Interstitial aluminum in Hf4Co2Cd5 (P2/m) was studied in DFT (r2SCAN) (remark: with one Cd atom pushed out of its site), where its insertion voltage V_ins (one Al atom added) equals -0.03 V and its relaxation volume of one Al interstitial equals 15.1 Å^3.
Within DFT (r2SCAN), interstitial aluminum in Gd2W4O15 (P21/c) is found to have an insertion voltage V_ins (one Al atom added) of -0.01 V, a relaxation volume of one Al interstitial of -7.5 Å^3 and a net spin moment change of the simulation cell after inserting one aluminum atom of 1 μ_B.
Interstitial aluminum in YMg4Pd (Pmma) was studied in DFT (r2SCAN) (remark: with one Pd atom pushed out of its site), where its insertion voltage V_ins (one Al atom added) equals -0.19 V and its relaxation volume of one Al interstitial equals 19.2 Å^3.
Within DFT (r2SCAN), interstitial aluminum in Ca2ScO3 (Immm) is found to have an insertion voltage V_ins (one Al atom added) of -1.91 V, a relaxation volume of one Al interstitial of 42.0 Å^3 and a net spin moment change of the simulation cell after inserting one aluminum atom of 0.00 μ_B.
Within DFT (r2SCAN), interstitial aluminum in GaZr4N3 (P63/mmc) (remark: with one Ga atom pushed out of its site) is found to have an insertion voltage V_ins (one Al atom added) of -0.07 V and a relaxation volume of one Al interstitial of 9.4 Å^3.
Within r2SCAN+U, interstitial aluminum in BaLa8CoSi6O26 (P3) is found to have an insertion voltage V_ins (one Al atom added) of -0.22 V, a relaxation volume of one Al interstitial of 34.2 Å^3 and a net spin moment change of the simulation cell after inserting one aluminum atom of -3 μ_B.